formula  space group  method  remark  net magnetization [μB/atom]
PbLu2S4  Pnma  r²SCAN+rVV10  -  0.00
B20 cobalt monogermanide  P213  r²SCAN  the magnetic order is undecided  0.00
Ba4Sn9Bi3  R3m  r²SCAN+rVV10  -  0.00
RbCaSb  P4/nmm  r²SCAN  -  0.00
La4Te3  I-43d  r²SCAN  -  0.00
Hg3SeF4  Cc  r²SCAN+rVV10  -  0.00
zirconium monogermanide (ZrGe)  P213  r²SCAN  -  0.00
CaRhSi2  Cmcm  r²SCAN  -  0.00
La4Ni2InB6  Cmmm  r²SCAN  -  0.00
CuTaO3  R-3c  HSE  -  0.00
La4Sn2Sb  I-42d  r²SCAN  the magnetic order is undecided  0.10
Mn7InN2  P4/mmm  r²SCAN  -  0.26
Cu5ZnGa4  P4/mmm  r²SCAN  -  0.00
rucklidgeite (PbBi2Te4)  R-3m  vdW-DF-cx  -  0.00
Dy2CdTe4  Fd-3m  r²SCAN+rVV10  4f moments left out  0.00
Li2MgHfS4  C2/m  r²SCAN+rVV10  -  0.00